DFT results

amorphous mixed oxide of indium, gallium and zinc in the atomic proportions 5:1:3, O atom (bonded to 3 In; to 3 In and 1 Zn without the defect; 3.02 Å from the defect) at interstitial H (charge -1; as a hydroxyl; nearest metals Zn at 2.4 Å, Zn at 2.5 Å, In at 2.5 Å, In at 2.9 Å and In at 3.3 Å) | r2SCAN (remark: not checked against measurements; a learned potential made the glass; it may ionize in a larger cell; metals trap two of the electrons, and in HSE06 such forms are almost never as stable as charge +1; includes a lasting rearrangement of the glass; without the cell's charged background, about 0.2 eV higher per unit of positive charge; with the core hole its sign may differ) | initial-state O 1s binding-energy shift (relative to its element's mean in the defect-free film) -0.56 eV | initial-state O 1s binding-energy shift (relative to the same atom without the defect) -0.27 eV